antiperovskite Ti3InC, (100) facet; DFT (r2SCAN); surface formation energy 1.98 J/m²
rhombohedral Ta2V3Mn [R-3m], (10-17) facet, NM calculation; DFT (r2SCAN); surface formation energy 3.55 J/m²
K3O(NO2) [I4cm], (001) surface; DFT (r2SCAN); surface formation energy 0.29 J/m²
orthorhombic Nd3CuGe2 [Pnma], (001) facet; DFT (r2SCAN); surface formation energy 1.00 J/m²